orthorhombic Ti3ZnO (Cmcm, No. 63); DFT-r2SCAN; a 3.077 angstrom; b-axis length 10.46 angstrom; lattice parameter c 8.320 angstrom
NiBi2F8, Hf incorporated on the Bi sublattice (Hf_Bi) in a sheet, substitution level 1/6; DFT-r2SCAN (remark: not the ground state); a 3.508 angstrom; b-axis length 19.02 angstrom; separation of the outermost nuclei along the surface normal 2.747 angstrom; average distance from the dopant site to its 8 nearest neighbors 2.117 angstrom; relative variation of the area per atom -0.996 %
orthorhombic Zr3GaO (Cmcm, No. 63); DFT-r2SCAN; a 3.482 angstrom; b-axis length 11.18 angstrom; lattice parameter c 8.708 angstrom; crystal density 7.042 g/cm3; ⟨d_NN⟩ 2.387 angstrom; closest atom–atom distance 2.261 angstrom
cubic BaY2O4 (Fd-3m, No. 227), Cs incorporated on the Ba sublattice (Cs_Ba), substitution level 1/8; DFT-r2SCAN; a 9.984 angstrom; average distance from the dopant site to its 4 nearest neighbors 2.664 angstrom; lattice volume change on a per-atom basis 0.845 %
MoTaS2Se2 (P-6m2); r²SCAN+D3(BJ); a 3.313 angstrom; lattice parameter c 12.58 angstrom
orthorhombic YGeBi (Cmcm, No. 63); DFT-r2SCAN; a 4.446 angstrom; b-axis length 16.65 angstrom; lattice parameter c 4.160 angstrom
Zn2SiO4-V, Co incorporated on the Zn sublattice (Co_Zn) (site 2 of 3), substitution level 1/8; DFT-r2SCAN; a 5.752 angstrom; b-axis length 11.51 angstrom; lattice parameter c 8.381 angstrom; average distance from the dopant site to its 6 nearest neighbors 2.104 angstrom; lattice volume change on a per-atom basis -0.132 %
cubic FrPbF3 (Pm-3m, No. 221), In incorporated on the Pb sublattice (In_Pb), substitution level 1/7; DFT-r2SCAN; a 4.819 angstrom; average distance from the dopant site to its 6 nearest neighbors 2.281 angstrom; lattice volume change on a per-atom basis -2.140 %
Mg2Sc3Hf (P4/mmm); DFT-r2SCAN; a 3.253 angstrom; lattice parameter c 13.27 angstrom
tetragonal KHI2 (I4/mcm, No. 140); DFT-HSE06; a 8.070 angstrom; lattice parameter c 8.873 angstrom; crystal density 3.378 g/cm3; ⟨d_NN⟩ 2.363 angstrom; average distance between K and its 8 nearest neighbours 3.736 angstrom
tetragonal V2Cr3 (I4/mmm, No. 139), Zr incorporated on the vanadium sublattice (Zr_V), substitution level 1/10; DFT-r2SCAN; a 2.902 angstrom; lattice parameter c 14.62 angstrom; average distance from the dopant site to its 8 nearest neighbors 2.605 angstrom; lattice volume change on a per-atom basis 2.809 %
tetragonal WMoCuAl5 (P4/mmm, No. 123), Ti incorporated on the W sublattice (Ti_W), substitution level 1/4; DFT-r2SCAN; a 3.754 angstrom; lattice parameter c 8.264 angstrom; average distance from the dopant site to its 12 nearest neighbors 2.706 angstrom; lattice volume change on a per-atom basis 0.519 %
rhombohedral CoPd3Se6 (R-3, No. 148), Fe incorporated on the Pd sublattice (Fe_Pd) (8-fold site), substitution level 1/12; DFT-r2SCAN; a 6.365 angstrom; lattice parameter c 16.76 angstrom; average distance from the dopant site to its 8 nearest neighbors 2.649 angstrom; lattice volume change on a per-atom basis -0.628 %
orthorhombic LaTaO4, Gd incorporated on the La sublattice (Gd_La), substitution level 1/4; DFT-PBEsol; a 3.882 angstrom; b-axis length 14.74 angstrom; lattice parameter c 5.539 angstrom; average distance from the dopant site to its 9 nearest neighbors 2.595 angstrom; lattice volume change on a per-atom basis -2.085 %
tetragonal MgHfRh4Zn2 (P4/mmm, No. 123); DFT-PBEsol; a 4.320 angstrom; lattice parameter c 6.130 angstrom
monoclinic Y3Ag2Al7 (C2/m, No. 12); DFT-r2SCAN; a 9.588 angstrom; b-axis length 5.533 angstrom; lattice parameter c 9.319 angstrom
1T-TiS2 (P-3m1, No. 164), Mo incorporated on the Ti sublattice (Mo_Ti), substitution level 1/9; r²SCAN+rVV10; a 3.396 angstrom; lattice parameter c 5.759 angstrom; average distance from the dopant site to its 6 nearest neighbors 2.439 angstrom; lattice volume change on a per-atom basis -0.537 %
monoclinic BiInSb2Te6 (Cm, No. 8); r²SCAN+D3(BJ); a 7.457 angstrom; b-axis length 4.305 angstrom; lattice parameter c 20.69 angstrom
hexagonal SrCuP (P-6m2, No. 187), Ba incorporated on the Sr sublattice (Ba_Sr), substitution level 1/8; DFT-r2SCAN; a 4.088 angstrom; lattice parameter c 4.372 angstrom; average distance from the dopant site to its 12 nearest neighbors 3.251 angstrom; lattice volume change on a per-atom basis 1.570 %
tetragonal Sr2Cu4SnGe3 (P-4m2, No. 115); DFT-r2SCAN; a 4.282 angstrom; lattice parameter c 10.50 angstrom
B4P2AsSb (Cm); DFT-HSE06; a 11.14 angstrom; b-axis length 3.358 angstrom; lattice parameter c 5.847 angstrom; crystal density 4.653 g/cm3; ⟨d_NN⟩ 2.000 angstrom; angle between the a and c axes of the conventional cell 99.90 deg
orthorhombic NiP2 (Pnnm, No. 58), Co incorporated on the Ni sublattice (Co_Ni), substitution level 1/8; DFT-r2SCAN; a 4.397 angstrom; b-axis length 5.448 angstrom; lattice parameter c 3.413 angstrom; average distance from the dopant site to its 6 nearest neighbors 2.222 angstrom; lattice volume change on a per-atom basis -0.653 %
hexagonal Ni3Fe (P63/mmc, No. 194); DFT-PBEsol; a 4.943 angstrom; lattice parameter c 4.008 angstrom
hexagonal Ti4AlC2S (P-6m2, No. 187); DFT-r2SCAN; a 3.129 angstrom; lattice parameter c 12.45 angstrom
NbW2SnS8 (P3m1), Cr substituting for W (site 2 of 2), 1 in 6; r²SCAN+rVV10; a 3.316 angstrom; lattice parameter c 24.61 angstrom; average distance from the dopant site to its 6 nearest neighbors 2.390 angstrom; lattice volume change on a per-atom basis 0.186 %
cubic Cr6AlP (Pm-3, No. 200), Fe incorporated on the Cr sublattice (Fe_Cr), substitution level 1/24; DFT-r2SCAN; a 4.488 angstrom; average distance from the dopant site to its 14 nearest neighbors 2.608 angstrom; lattice volume change on a per-atom basis -0.294 %
orthorhombic Ga7BAs4Sb4 (Amm2, No. 38), In incorporated on the Ga sublattice (In_Ga) (site 3 of 5), substitution level 1/14; DFT-r2SCAN; a 4.112 angstrom; b-axis length 8.221 angstrom; lattice parameter c 23.33 angstrom; average distance from the dopant site to its 4 nearest neighbors 2.645 angstrom; lattice volume change on a per-atom basis 1.433 %
rhombohedral Fe3NiSi4 (R3, No. 146); DFT-r2SCAN; a 6.237 angstrom; lattice parameter c 7.702 angstrom
CsHSe, film with its surfaces parallel to the (100) planes, around 10 Å in thickness, indices relative to the ordered structure's axes; DFT-PBEsol; a 5.553 angstrom; b-axis length 7.384 angstrom; separation of the outermost nuclei along the surface normal 6.840 angstrom
monoclinic Gd2ZnO4 (C2/m, No. 12), Ag incorporated on the Zn sublattice (Ag_Zn), substitution level 1/4; DFT-PBEsol; a 13.43 angstrom; b-axis length 3.606 angstrom; lattice parameter c 9.828 angstrom; average distance from the dopant site to its 2 nearest neighbors 1.990 angstrom; lattice volume change on a per-atom basis 0.750 %
ordered Zr0.75Ti0.25S2, As incorporated on the S sublattice (As_S) (next to 1 Ti and 2 Zr) in a sheet, substitution level 1/24; DFT-r2SCAN; a 7.248 angstrom; separation of the outermost nuclei along the surface normal 3.105 angstrom; average distance from the dopant site to its 3 nearest neighbors 2.658 angstrom; relative variation of the area per atom -0.389 %
orthorhombic Ni2Al (Pnma, No. 62); DFT-r2SCAN; a 4.932 angstrom; b-axis length 3.732 angstrom; lattice parameter c 7.314 angstrom; crystal density 7.124 g/cm3; ⟨d_NN⟩ 2.414 angstrom; average distance between Ni and its 12 nearest neighbours 2.524 angstrom